alpha-alumina, Mo replacing Al (Mo_{Al}), q = +3 / r2SCAN meta-GGA / Bader charge of O (mean over 3 atoms 1.8 Å from the defect's centre) -1.27 e / Bader charge of O (mean over 3 atoms 2.0 Å from the defect's centre) -1.46 e / Bader charge of Al (one atom 2.8 Å from the defect's centre) 2.50 e / Bader charge of Al (mean over 3 atoms 2.9 Å from the defect's centre) 2.51 e / Bader charge of O (mean over 3 atoms 3.2 Å from the defect's centre) -1.67 e / Bader charge of Al (mean over 2 atoms 3.3 Å from the defect's centre) 2.51 e
(2×1) reconstruction of clean Si(001), band of the Ge-Si stretch of SiH2 bonded to C and Ge (one mode per cell) at the reacting site after the step SiH3CH3(g) → SiH2CH3* + H* (at neighbouring atoms of two dimers in one row (bare Ge and bare Ge)), A_cell = 2.4 nm² / DFT (PBEsol) (remark: the product may have lower forms) / harmonic wavenumber 339 cm-1
Ir(EtCp)(cod) adsorbed on Al/Ir-terminated IrAl(110), cod: 1,5-cyclooctadiene / RPBE//rev-vdW-DF2 (remark: the same calculation in rev-vdW-DF2 missed its lab check) / adsorption energy (negative if bound) 0.47 eV / formation energy (against Ir(s), CH4(g) and H2(g)) 18.16 eV
C at the Σ11 (113)[1-10] symmetric tilt grain boundary in fcc Ir, interstitial, 8.16 solute atoms/nm² / PBEsol+SOC + Landauer transport (remark: the same calculation in r2SCAN missed its lab check on pure metals' clean boundaries) / specific resistance added to the clean boundary's 0.363 fΩ m² / specific resistance 0.694 fΩ m² / mean electron reflection probability 57.4 % / Landauer conductance per area 0.8269 ×10¹⁵ S/m²
amorphous In-Zn-O with In:Zn = 1:5, Zn atom (bonded to 4 O; 3.19 Å from the defect) at an O vacancy (charge 0; the missing O was bonded to 3 In; nearest metals In at 1.8 Å, In at 1.9 Å, In at 2.3 Å, Zn at 3.1 Å and Zn at 3.2 Å) / LAK on r2SCAN geometries (remark: such values missed their lab check; a learned potential made the glass; the sign means little, as η is near 1) / quadrupole coupling C_Q of ⁶⁷Zn -19.0 MHz
amorphous In-Ga-Zn oxide (In:Ga:Zn = 10:1:1), O atom (neighbours Zn at 1.94 Å (which has 4 O), Ga at 1.99 Å (5 O), In at 2.19 Å (6 O), In at 2.37 Å (6 O); 1.52 Å from the defect) at an O vacancy (charge +2; the missing O was bonded to 3 In and 1 Zn; nearest metals Zn at 2.1 Å, In at 2.2 Å, In at 2.3 Å, In at 2.3 Å and Ga at 3.4 Å) / LAK with a full core hole on r2SCAN geometries (remark: such values missed their lab check; a learned potential made the glass) / shift of the onset of the O K-edge absorption (relative to the same atom without the defect) 0.26 eV / shift of the centroid of the O K-edge absorption (relative to the same atom without the defect) -0.35 eV
HCl adsorbed on the clean Ru(0001) surface, molecularly adsorbed at 0.99 per nm² / r2SCAN+rVV10 (remark: at best metastable, as a reacted form is lower in r2SCAN+rVV10) / deformation energy of the surface 0.04 eV / deformation energy of the adsorbate 0.00 eV / interaction energy of the deformed adsorbate and surface -0.50 eV / nonlocal dispersion term of the adsorption energy -0.20 eV / zero-point energy change on adsorption 0.03 eV / highest harmonic wavenumber of the adsorbate 2745 cm-1
the reaction CH3CHNHCH3* → CH3CNHCH3* + H* on Ni/Si-terminated NiSi(111) / harmonic transition-state theory on rev-vdW-DF2 (remark: this method missed its lab check on barriers; the barrier may be too low, as DFT didn't follow the whole path) / log10 of the forward rate constant in s⁻¹ (200 °C) 3.2 / log10 of the forward rate constant in s⁻¹ (300 °C) 5.2 / log10 of the forward rate constant in s⁻¹ (400 °C) 6.5 / log10 of the backward rate constant in s⁻¹ (300 °C, per site at unit coverages) 3.4
calcium-doped wurtzite ZnO (8.33% of cation sites), stress-free, Zn44Ca4O48 SQS supercell, one configuration, monodomain / r2SCAN meta-GGA (remark: not checked against measurements) / elastic constant C11 197 GPa / elastic constant C12 124 GPa / elastic constant C13 110 GPa / elastic constant C33 185 GPa / elastic constant C44 37 GPa
gas-phase ion-pair formation e⁻ + Si(NH2)(OMe) → Si(OMe)⁺ + NH2⁻ + e⁻ / CCSD(T)//ωB97X-D3(BJ) (remark: not checked against measurements) / thermochemical threshold energy at 0 K 9.93 eV
clean (-111)-oriented monoclinic HfO2 surface, surface Hf atom (bonded to 6 O, and to Cl of the adsorbate; 0.9 Å below the adsorbate-free surface's top heavy atom) beside the adsorbed product of the step MoO2Cl2 → MoO2Cl* + Cl*, θ = 0.76 nm⁻² / r2SCAN ΔSCF on r2SCAN+rVV10 geometries (remark: its lab check passed, but had no case like this; its calibration, in a metal, may not carry over; the product may have lower forms; less sure for a transition metal in a compound) / core-level Hf 4f7/2 binding energy (from the vacuum level of the adsorbate-free surface, calibrated to one measured line) 22.04 eV
gas-phase dissociative ionization e⁻ + Ru(allyl)Cl(CO)3 → Ru(allyl)(CO)3 + Cl⁺ + 2 e⁻ / B2GP-PLYP-D3(BJ)//ωB97X-D3(BJ) (remark: not checked against measurements) / thermochemical threshold energy at 0 K 16.35 eV
fourth intermediate in the aqueous oxidation of the Ge-Si bond of GeH(OH)2-SiH3 (a cluster model of SiGe) by H2O2, 3 further explicit waters, etchant at 1 mol/L, multistep oxidation; at this point: with the bond broken and nothing in its place / B3LYP-D4/C-PCM / Ge-Si distance (bond to the leaving group) 5.325 Å
Ir(acac)(CO)2 + H2 → IrH2(acac)(CO)2 (oxidative addition, gas phase), acac: acetylacetonate / transition-state theory with Eckart tunneling on PW6B95-D3(BJ)//ωB97X-D3(BJ) (remark: the same calculation in ωB97M-V missed its lab check on rates; may be far slower at low pressure) / log10 of the rate constant in cm³ molecule⁻¹ s⁻¹ (100 °C, high-pressure limit) -27.2 / log10 of the rate constant in cm³ molecule⁻¹ s⁻¹ (200 °C, high-pressure limit) -23.9 / log10 of the rate constant in cm³ molecule⁻¹ s⁻¹ (300 °C, high-pressure limit) -21.7 / log10 of the rate constant in cm³ molecule⁻¹ s⁻¹ (400 °C, high-pressure limit) -20.1
amorphous In-Ga-Zn oxide (In:Ga:Zn = 5:1:6), O atom (bonded to 3 In and 1 Zn; 3.64 Å from the defect) at interstitial H (charge +1; as a hydroxyl; nearest metals Zn at 2.4 Å, Zn at 2.6 Å, In at 2.7 Å, In at 2.9 Å and Zn at 3.0 Å) / r2SCAN meta-GGA (remark: such values missed their lab check; a learned potential made the glass) / quadrupole coupling C_Q of ¹⁷O -1.98 MHz / field-gradient asymmetry η 0.47
CH3(ads) → CH2(ads) + H(ads) on Si-terminated TaSi2(10-12) / rev-vdW-DF2 (remark: this method missed its lab check) / activation barrier from the adsorbed reactant 0.75 eV
gaseous Si(NEt2), name: (diethylamido)silicon / B2GP-PLYP-D3(BJ)//ωB97X-D3(BJ) (remark: not checked against measurements; a ground state's spin is unsure; more diffuse functions might bind the anion more) / adiabatic electron affinity 0.08 eV / anion vertical detachment energy 0.14 eV
monoclinic (P21/c) HfO2 with Mg on 3.12% of the cation sites and compensating vacancies on 1.56% of the O sites, clamped to the polar phase's (001) plane at +1% biaxial strain, in its own lowest orientation, one quasi-random Hf31MgO63 cell / r2SCAN+rVV10 (remark: not checked against measurements) / energy relative to the polar Pca21 film -43.1 meV per formula unit
the gas-phase dissociative ionization e⁻ + C2F5I → C2F5 + I⁺ + 2 e⁻, parent molecule: pentafluoroiodoethane / B2GP-PLYP-D3(BJ)//ωB97X-D3(BJ) (remark: this method's mean absolute error is over its lab check's limit) / thermochemical threshold energy at 0 K 12.40 eV
an isolated pair of neutral C and Ar atoms, lowest electronic state found, spin-unrestricted / scalar-relativistic ωB97M-V (remark: unlike r2SCAN's) / net number of unpaired spins (0.1 Å apart) 2
amorphous In-Ga oxide (In:Ga = 1:1), Ga atom (bonded to 4 O; 3.07 Å from the defect) at an O vacancy (charge +2; the missing O was bonded to 2 In and 1 Ga; nearest metals In at 2.2 Å, In at 2.4 Å, Ga at 2.8 Å, Ga at 3.1 Å and Ga at 3.4 Å) / r2SCAN meta-GGA (remark: not checked against measurements; a learned potential made the glass; includes a lasting rearrangement of the glass; without the cell's charged background, about 0.2 eV higher per unit of positive charge; with the core hole its sign may differ) / initial-state Ga 1s binding-energy shift (relative to its element's mean in the defect-free film) -0.08 eV / initial-state Ga 1s binding-energy shift (relative to the same atom without the defect) 0.19 eV
an O vacancy near the interface of Si4O5N2 on Si(001), 4.8 Å into the amorphous Si4O5N2 from interface 2, at a site bonded to 2 Si / HSE06 hybrid DFT (remark: one site in one model; this method missed its lab check) / isotropic Si-29 hyperfine coupling of the atom with the most spin (charge state +1) -1031.9 MHz
I41/amd TiO2 (anatase) as a freestanding (112) slab 6 cation layers thick, 3 HF(ads) per side per cell, cell area 29 Å² / r2SCAN+rVV10 (remark: not checked against measurements; some molecules are loosely bound and turn easily; sensitive to the arrangement of H; the k-mesh can miss a band edge) / electron affinity (from the bulk band edge, mean of both faces) 5.55 eV
nickel disilicide (Fm-3m), off-center N on the Ni site / DFT (PBEsol) (remark: not checked against measurements; the real crystal may never be dilute in its defects) / formation energy relative to that of N's most stable site (extreme Ni-rich limit, where a native defect costs no energy) 0.27 eV / formation energy relative to that of N's most stable site (extreme Si-rich limit, where a native defect costs no energy) 0.00 eV / formation energy relative to that of N's most stable site (chemical potentials midway between their two extremes) 0.00 eV
InGaZnO4 in the amorphous state, In atom (bonded to 6 O; 3.47 Å from the defect) at an O vacancy holding one H (charge +1; as H on metal; the missing O was bonded to 2 Ga and 1 Zn; nearest metals Ga at 1.8 Å, Zn at 2.0 Å, Ga at 2.8 Å, In at 2.9 Å and In at 3.4 Å) / HSE06 on r2SCAN geometries (remark: such values missed their lab check, which had only other elements; a learned potential made the glass; includes a lasting rearrangement of the glass; the sign means little, as η is near 1) / quadrupole coupling C_Q of ¹¹⁵In -150 MHz
osmium (P63/mmc), vacancy-mediated Cu diffusion, substituting for Os, as a complex with a vacant Os site / r2SCAN meta-GGA / Bader charge of Cu (at the transition state) 0.13 e / magnetic moment of Cu (at the transition state) 0.01 μB / relaxation volume (at the transition state) -3.4 Å³ / shortest Cu-Os distance (at the transition state) 2.41 Å
Si–N bond cleavage by aqueous HF2⁻ in the silicon nitride cluster model Si(NH2)3-NHSiH3, 1 M etchant, 3 more waters treated explicitly, associative channel / LC-ωPBE-D3(BJ)/SMD//B3LYP-D4 (remark: this method missed its lab check; probably overstates the barrier, as another protonated group would leave first; ωB97M-V's Si-N barriers are far below those from measured etch rates) / Gibbs energy barrier at 25 °C (largest rise from the reactants or any minimum reached first) 59.6 kJ/mol / log10 of the Eyring rate per bond in s⁻¹ (25 °C, 1 mol/L of etchant) 2.4
conversion of HF and Si(OSiH3)4 to SiF(OSiH3)3 and SiH3(OH) in an aqueous medium, pure water as a continuum only, non-dissociated solutes at 1 mol/L / ωB97M-V/C-PCM//B3LYP-D4 (remark: checked against only a few measurements) / Gibbs energy of reaction at 25 °C -21.8 kJ/mol
gas-phase reaction ZnBr2 + H2O → ZnBr(OH) + HBr / ωB97M-V (remark: not checked against measurements; the saddle lies below the separated products; the barrier from the reactants' complex may be much higher) / activation enthalpy at 298 K (one step, from separated reactants) 73.2 kJ/mol / Gibbs energy of activation at 298 K and 1 bar (one step, from separated reactants) 107 kJ/mol / Gibbs energy of activation at 500 K and 1 bar (one step, from separated reactants) 130 kJ/mol / Gibbs energy of activation at 700 K and 1 bar (one step, from separated reactants) 153 kJ/mol / activation entropy at 298 K and 1 bar (one step, from separated reactants) -113 J/(mol K)
elementary step O3(ad) → O2(ad) + O(ad) on acac-modified Rh(111) (ligand density 1.9 nm⁻²), 1.57 nm² cell, acac: acetylacetonate / optB88-vdW//rev-vdW-DF2 (remark: the same calculation in rev-vdW-DF2 missed its lab check on clean surfaces' barriers; the layer rearranges into a higher form than its reference, and a lower one may exist; no saddle, as the path falls straight to the products; a reactant or product has no intact minimum) / energy of the proposed path's top above the separately adsorbed products 2.35 eV / energy of the proposed path's top relative to the gas-phase reactant -3.06 eV
Al(CH3)3 adsorbed on Al-terminated θ-CuAl2(001) precovered with 1.6 acac per nm², 1.83 nm² cell, acac: acetylacetonate / r2SCAN+rVV10//rev-vdW-DF2 (remark: the same calculation in rev-vdW-DF2 missed its lab check on clean surfaces; the surface itself rearranges; the clean surface's cell may differ in width; it binds differently on the clean surface) / change in adsorption energy from the clean surface (positive if weaker) 0.01 eV
β-phase Si3N4 (0001) surface with areal densities of 6.0 NH2/nm² and 6.0 NH/nm², band of the less bonded N-H stretch of hydrogen-bonded NH2 bonded to Si (one mode per cell) at the reacting site after the step N-H* + Hf(NMe2)4 → N-Hf(NMe2)3* + HNMe2, A_cell = 1.5 nm² / DFT (PBEsol) (remark: such values missed their lab check in r2SCAN+rVV10; the product may have lower forms) / harmonic wavenumber 3455 cm-1